When YLu5Ru4In2 (space group I4/mmm) is calculated with r²SCAN, the formation energy is -0.55 eV/atom.
When Rh3Ta4 (space group P6/mmm) is calculated with PET-OMat-S (machine-learned potential), the formation energy is -0.37 eV/atom.
When ScRbGeBr2Cl4 (space group C2) is calculated with PET-OMat-S (machine-learned potential), the formation energy is -1.76 eV/atom.
When PtZrSTeSe2 (space group Cm) is calculated with r²SCAN (remark: doubtful: it includes the strain energy of another functional's geometry), the formation energy is -0.87 eV/atom.